We ran HSE06 on N on O's site next to Zr on Si's site in alpha-quartz SiO2 [P3221] (in its lowest form at each charge) (remark: depends on the cell's size; energies and stresses disagree on it; not checked against measurements) and found that its pressure coefficient of the (+2/+1) charge transition level with respect to the valence band edge is 69 meV/GPa and its pressure coefficient of the depth of the (+2/+1) charge transition level below the conduction band edge is 36 meV/GPa.
When Al-site Sc (ScAl) in rhombohedral lanthanum aluminate [R3̄c] (most favourable atomic arrangement for each defect charge) is calculated with HSEsol (remark: rough, as the host's stress is far from linear; not checked against measurements), the pressure coefficient of the (+1/0) charge transition level with respect to the valence band edge is -4 meV/GPa and the pressure coefficient of the depth of the (+1/0) charge transition level below the conduction band edge is -7 meV/GPa.